Crystal; Space group; Case; Method; Remark; Result
Cs6InAs3; P21/m; (10-1) surface; the study of adsorption in HSE06+D4 (starting from r²SCAN+rVV10's structures); at this coverage; ΔE_ads of H (HSE06-D4) 0.02 eV
Co21Al2B6; Fm-3m; -; DFT-r2SCAN; -; "ρ 8.04 g/cm^3; E_compound − E_competing phases 32 meV/atom; cohesion energy 5.11 eV per atom; density of states at the Fermi level 0.84 per eV per atom"
Al7TiTa16O48; Fmmm; -; DFT-r2SCAN; the magnetic order is undecided; magnetic moment 0.01 μ_B/atom
CuMg14CdO16; Pmmm; -; r²SCAN+U; -; magnetic moment 0.00 μ_B/atom
TiMoC2; P63/mmc; -; DFT-r2SCAN; -; formation enthalpy -0.63 eV per atom
CsSi3BP4; P21/m; -; G₀W₀@r²SCAN; -; calculated G₀W₀ quasiparticle band gap 0.24 eV
Mg5Cd7Sn12As24; C2; -; the study of doping limits (r²SCAN, against HSE06's band edges); -; "p-type dopability limit above the valence band edge 0.21 eV; CBM energy minus n-type Fermi-level pinning energy -0.58 eV"
Zn18InZr20N40; P1; -; DFT-r2SCAN; -; bulk elastic modulus 183 GPa
NaHf4Cu2Si4As2Te2Cl; I4/mmm; -; r²SCAN+rVV10; -; atomic volume 19.2 Å³ per atom
HfWC2; I41/amd; -; DFT-r2SCAN; -; "ρ 14.25 g/cm^3; E_compound − E_competing phases 199 meV/atom; cohesion energy 7.82 eV per atom; density of states at the Fermi level 0.37 per eV per atom"
Ti7V2B6C5; Cmmm; -; DFT-r2SCAN; -; "shear modulus μ 210 GPa; tensile modulus 496 GPa"
(001) Ni2RhGe3 surface; Cmmm; spin polarisation off; DFT-r2SCAN; -; surface formation energy 1.16 J/m2
CaPtSn2; Immm; -; DFT-r2SCAN; -; magnetic moment 0.00 μ_B/atom
Mg2Zr3N5; C2/m; -; DFT-r2SCAN; -; r²SCAN adsorption energy of H 0.11 eV
CaTbFe2Si4; Pm; -; DFT-PBEsol; 4f moments left out; magnetic moment 0.00 μ_B/atom
Pd3Cu19Ag2Au12; C2/m; -; DFT-r2SCAN; -; magnetic moment 0.00 μ_B/atom